Within r2SCAN, CaAg2GeS4 [I222] is found to have a 11 component of the elastic stiffness tensor in Voigt notation of 104 GPa, a 12 component of the elastic stiffness tensor in Voigt notation of 32.8 GPa, a 13 component of the elastic stiffness tensor in Voigt notation of 44.7 GPa, a 22 component of the elastic stiffness tensor in Voigt notation of 68.2 GPa, a 23 component of the elastic stiffness tensor in Voigt notation of 28.4 GPa and a 33 component of the elastic stiffness tensor in Voigt notation of 41.2 GPa.
ruthenium(III) bromide (RuBr3) [P63/mcm] was studied in r²SCAN+rVV10, where its main component Vzz of the EFG tensor at Ru equals 8.97 ×10²¹ V/m², its (Vxx − Vyy)/Vzz at the Ru site equals 0.00, its Ru NQCC (absolute value) equals 99.8 MHz, its highest Ru NQR frequency equals 29.9 MHz, its main component Vzz of the EFG tensor at Br equals -37.9 ×10²¹ V/m² and its (Vxx − Vyy)/Vzz at the Br site equals 0.29.
Within r2SCAN, Ca4PdAg [P4/mcc] is found to have an average Bader volume of Ca of 20.2 Å³, an average Bader volume of Pd of 46.6 Å³ and an average Bader volume of Ag of 47.5 Å³.
Within r2SCAN, Sr3Pd2Al3 [Pnma] is found to have a worst-axis ρ0λ of 40.1 ×10⁻¹⁶ Ω m².
YZn2Al [Cmcm] was studied in r2SCAN, where its calculated E_gap equals 0.00 eV.
NaCdVO4 [Cmcm] was studied in r²SCAN with spin–orbit coupling, where its r²SCAN energy gap with spin-orbit interaction equals 3.56 eV.
Within r²SCAN+rVV10, KNaRuCl6 [P-31c] is found to have a NN Ru–Cl separation of 2.34 Å, a NN Na–Cl separation of 2.76 Å and a NN K–Cl separation of 3.06 Å.
Within r2SCAN, Pd8Bi2Sb [C2/m] is found to have an imaginary part of the interband dielectric function at 3 eV of 11 and an imaginary part of the interband dielectric function at 5 eV of 6.6.
Ta4Co4Si7 [I4/mmm] was studied in r2SCAN, where its d ln M/d ln V equals 14.9 and its B equals 235 GPa.
Within r2SCAN, La3Ru4Ga4 [I-43m] is found to have a colour parameter L* of 73, a CIE 1976 a* coordinate of 2, a yellowness (b*) of -5 and a chroma in the CIE L*a*b* colour space of 6.
SrScTiPt2 [I-4m2] was studied in r2SCAN, where its d ln M/d ln V equals 3.99 and its B equals 95.2 GPa.
Ba2GaTiSe5 [Cmc21] was studied in r²SCAN+rVV10, where its number of electrons in occupied 5p states per Ba atom equals 6.0, its barium 5p band centre (filled states only, valence band top at zero) equals -13.27 eV, its number of electrons in occupied 4s states per Ga atom equals 1.0, its gallium 4s band centre (filled states only, valence band top at zero) equals -8.08 eV, its number of electrons in occupied 4p states per Ga atom equals 1.8 and its number of electrons in occupied 3d states per Ti atom equals 2.6.